Computed values

B2 H8 Li1 Na1 (Amm2) / DFT (PBE) / calculated smallest direct gap 6.697 eV
1T-HfS2 (P-3m1), +1% uniaxial strain along [1-100] / r2SCAN+D3(BJ)-ATM / lowest optical phonon at the zone centre (negative if imaginary) 153.9 cm⁻¹ / mean electronic relative permittivity 7.325 / long-wavelength refractive index (mean over directions) 2.707 [observed: unstrained HfS2 (P-3m1): electronic permittivity 6.2 (in the basal plane, infrared reflectivity), refractive index 2.49]
Ge1 Si1 (R3m), +1% biaxial strain in the (0001) plane, other dimensions held / DFT (PBE) / calculated smallest direct gap 0.520 eV
O8 Ti3 Zr1 (P-4m2), +1.5% uniaxial strain along [110] / DFT (PBEsol) / calculated band gap 2.01 eV